Calculated properties

vdW-DF-cx gives AgCuCl2 in P-4m2 (remark: doubtful: it relaxed to a cell whose proportions differ from the given one's by over 8%) a hole mass (harmonic mean over directions) of 2.148 m_e.
PBEsol predicts that LiAlO2 in I41/amd has a hole mass (harmonic mean over directions) of 1.333 m_e.
GLLB-SC predicts that orthorhombic Sn5ZnO6 in Pmm2, No. 25 (-2% uniaxial deformation along [010]) has a hole mass (harmonic mean over directions) of 0.740 m_e.
GFN1-xTB (tight binding) predicts that monoclinic ordered Sn0.125Si0.875C in Pm, No. 6 has a hole mass (harmonic mean over directions) of 1.123 m_e.
GFN1-xTB (tight binding) predicts that 39R-carborundum (+4.5% equibiaxial strain in (0001), other strain components zero) has a hole mass (harmonic mean over directions) of 0.767 m_e. Experiment gives unstrained SiC (6H, P63mc) a hole mass of 1 m_e (single overall value).
LDA predicts that orthorhombic MnSiN2 (manganese silicon nitride) in Pna21, No. 33 has a hole mass (harmonic mean over directions) of 1.280 m_e and a largest spin moment on one atom of 4.278 μB.
PBE gives YSc2InN4 in I4/mmm (-0.8% uniaxial strain along [110]) (remark: doubtful) a hole mass (harmonic mean over directions) of 0.436 m_e.
PBE predicts that hexagonal Tl3ClBr2 in P-6m2, No. 187 has a hole mass (harmonic mean over directions) of 0.433 m_e, a shear modulus (Hill average) of 5.43 GPa, a Young's modulus (Hill average) of 14.68 GPa, an elastic constant C11 of 19.93 GPa and an elastic constant C12 of 13.33 GPa.
PBE+D3(BJ) predicts that orthorhombic W3MoSe6Te2 in Pmm2, No. 25 (sheared by +5.4% between the [010] and [001] axes) has a hole mass (harmonic mean over directions) of 0.969 m_e, an energy relative to the unstrained cell of 4.206 meV/atom and a shear stress of 1.012 GPa.
PBEsol predicts that tetragonal SnSrTi2O6 in P4mm, No. 99 (remark: doubtful) has a hole mass (harmonic mean over directions) of 0.733 m_e.
r2SCAN predicts that trigonal ordered Cs0.5Li1.5S in P-3m1, No. 164 (-2% equibiaxial strain in (0001)) (remark: doubtful) has a hole mass (harmonic mean over directions) of 2.438 m_e.
PBEsol predicts that orthorhombic ordered Ga0.75Al0.25P in Amm2, No. 38 (pressure: 1.5 GPa) has a hole mass (harmonic mean over directions) of 0.241 m_e.
PBE gives monoclinic Li5TaO5 in C2/m, No. 12 (+1.6% uniaxial deformation along [100]) (remark: doubtful) a hole mass (harmonic mean over directions) of 1.838 m_e.
r²SCAN+D3(BJ) predicts that LaBiAl2O6 in P42/mcm (-2% biaxial strain in the (001) plane) has a hole mass (harmonic mean over directions) of 0.624 m_e, an energy relative to the unstrained cell of 10.77 meV/atom and a mean in-plane stress, positive in tension of -8.073 GPa.
r2SCAN gives cubic ordered AlAs0.25P0.75 in P-43m, No. 215 a hole mass (harmonic mean over directions) of 0.331 m_e.
PBEsol gives trigonal ordered Ga0.75Al0.25N in P3m1, No. 156 a hole mass (harmonic mean over directions) of 0.542 m_e.
PBEsol predicts that ferroelectric lithium metatantalate in R3c, No. 161 (-2.4% equibiaxial strain in (11-20)) (remark: doubtful) has a hole mass (harmonic mean over directions) of 2.132 m_e.
PBEsol predicts that MgCdHgS3 in P3m1 has a hole mass (harmonic mean over directions) of 0.254 m_e.
LDA predicts that tetragonal CaZrO2I2 in P4mm, No. 99 (remark: doubtful) has a hole mass (harmonic mean over directions) of 0.662 m_e.
revTPSS gives monoclinic InGa3Al2As6 in Cm, No. 8 a hole mass (harmonic mean over directions) of 0.162 m_e.
PBE gives ScGe2SbTe5 in P3m1 (-0.5% biaxial strain in the (0001) plane) a hole mass (harmonic mean over directions) of 0.126 m_e.
PBEsol gives cubic Na3BaLuSe4 in P-43m, No. 215 (+0.5% uniaxial deformation along [001]) a hole mass (harmonic mean over directions) of 1.172 m_e, an energy relative to the unstrained cell of 0.049 meV/atom and a uniaxial stress, positive in tension of 0.132 GPa.
PBEsol predicts that B6O in R-3m (-3% uniaxial strain along [0001]) (remark: doubtful) has a hole mass (harmonic mean over directions) of 0.512 m_e.
PBE gives 2H-copper indium oxide in P63/mmc, No. 194 (remark: doubtful: the gap is so narrow that the bands may be inverted) a hole mass (harmonic mean over directions) of 2.829 m_e.
PBE gives BeCd2HgTe4 in Pm (+1.5% biaxial strain in the (010) plane, other dimensions held) a hole mass (harmonic mean over directions) of 0.126 m_e, an energy relative to the unstrained cell of 3.788 meV/atom and a mean in-plane stress, positive in tension of 1.308 GPa.
PBEsol gives monoclinic SiGeN2O in P21, No. 4 (remark: doubtful) a hole mass (harmonic mean over directions) of 1.847 m_e.
LDA gives tetragonal CuAlF2Cl2 in P4mm, No. 99 (remark: doubtful) a hole mass (harmonic mean over directions) of 2.917 m_e.
PBEsol gives rhombohedral MgCdSnGeO6 in R3, No. 146 a hole mass (harmonic mean over directions) of 1.894 m_e.
vdW-DF-C09 gives hexagonal ordered Cd0.5Zn0.5Se in P63mc, No. 186 (-1.5% equibiaxial strain in (0001)) a hole mass (harmonic mean over directions) of 0.222 m_e.
PBEsol gives rhombohedral YAlN2 in R-3m, No. 166 a hole mass (harmonic mean over directions) of 0.434 m_e.
LDA gives orthorhombic HfSn2GeO8 in Cmm2, No. 35 (uniaxial ε_[100] = +3%, ε_⊥ = 0) a hole mass (harmonic mean over directions) of 1.573 m_e and a uniaxial stress, positive in tension of 11.79 GPa.
PBEsol predicts that rhombohedral Al4P2AsSb in R3m, No. 160 (remark: doubtful: the gap is so narrow that the bands may be inverted) has a hole mass (harmonic mean over directions) of 0.272 m_e.